Computed values

1. Ta3W (Immm), dilute Zr solute: r2SCAN enthalpy of solution of Zr 0.59 eV, heat of solution of zirconium at its solubility limit 0.59 eV, volume change per Zr solute atom 3.8 Å³, Zr–vacancy binding energy 0.33 eV
2. TiNbC2 (R-3m), dilute Zr solute: r2SCAN enthalpy of solution of Zr -1.68 eV, heat of solution of zirconium at its solubility limit 0.38 eV, volume change per Zr solute atom 5.9 Å³